DFT results

| Crystal | Case | Theory | Remark | Result |
|---|---|---|---|---|
| 5-coordinated surface site of ScF₃ (100) | ligand transfer F* + BCl3 → Cl* + BFCl2, which hands Cl to a top Sc atom (originally bonded to 5 F), simulation cell with a 1.62 nm² cross-section parallel to the surface | HSE06-D3(BJ)//r2SCAN+rVV10 | not checked against measurements | energy of the most strongly bound state found (relative to the separated reactants) -1.90 eV; reaction energy (from the most strongly bound state found to the separated products) 1.41 eV |
| α-AlF3(01-12) at its fivefold site | ligand transfer F* + HCl → Cl* + HF, which hands Cl to a top Al atom (originally bonded to 5 F), 1.92 nm² cell | rev-vdW-DF2//r2SCAN+rVV10 | not checked against measurements | energy of the most strongly bound state found (relative to the separated reactants) -1.08 eV |
| fluorinated β-Ga₂O₃(010) with 11.6 F/nm² | ligand transfer F* + SiCl4 → Cl* + SiFCl3, which hands Cl to a top Ga atom (originally bonded to 3 F and 2 O), simulation cell with a 1.37 nm² cross-section parallel to the surface | r2SCAN+rVV10 | not checked against measurements; the surface is metastable, as it has a lower form | energy of the most strongly bound state found (relative to the separated reactants) -1.71 eV |
| a-HfO₂ surface, F surface density 6.7 nm⁻² | ligand transfer F* + AlCl(CH3)2 → CH3* + AlFCl(CH3), which hands CH3 to a top Hf atom (originally bonded to 5 F and 1 O), simulation cell with a 1.19 nm² cross-section parallel to the surface | r2SCAN+rVV10 | not checked against measurements; one patch of a glass that a learned potential made; the surface is metastable, as it has a lower form | energy of the most strongly bound state found (relative to the separated reactants) -2.20 eV; reaction energy (from the most strongly bound state found to the separated products) 2.53 eV |
| a-Al₂O₃ surface, F surface density 7.2 nm⁻² | ligand transfer F* + SiCl2(CH3)2 → Cl* + SiFCl(CH3)2, which hands Cl to a top Al atom (originally bonded to 2 O and 2 F), simulation cell with a 1.11 nm² cross-section parallel to the surface | ωB97M-V//r2SCAN+rVV10 | not checked against measurements; one patch of a glass that a learned potential made; the surface is metastable, as it has a lower form | energy of the most strongly bound state found (relative to the separated reactants) -1.29 eV; reaction energy (from the most strongly bound state found to the separated products) 1.04 eV |